Calculated properties

ordered SnS1.5Te0.5 (P3m1) | PBE+D3(BJ) | ΔE_f: -0.37 eV atom⁻¹
tungsten antimonide W3Sb7 (Im-3m) | revTPSS (remark: doubtful: it includes the strain energy of another functional's geometry) | ΔE_f: 0.11 eV atom⁻¹
NiSe (nickel selenide) (R3m) | LDA (remark: doubtful: it includes the strain energy of another functional's geometry) | ΔE_f: -0.33 eV atom⁻¹ [experimental value: NiSe (phase not stated): formation enthalpy = -74.893 kJ/mol]
Ni-In-Sn compound NiInSn2 (P-6m2) | MACE-MPA-0 (machine-learned potential) | ΔE_f: -0.06 eV atom⁻¹
Cd2AsBr (P-6m2) | PBEsol | ΔE_f: -0.23 eV atom⁻¹
Sn2S2SeTe (P3m1) | PET-OMat-S (machine-learned potential) (remark: doubtful: it includes the strain energy of another functional's geometry) | ΔE_f: -0.23 eV atom⁻¹
tin cadmium zinc oxide SnCdZn2O4 (Pm) | PBEsol | ΔE_f: -1.27 eV atom⁻¹
Na3Cl2Br (Immm) | SCAN (remark: doubtful: it includes the strain energy of another functional's geometry) | ΔE_f: -2.03 eV atom⁻¹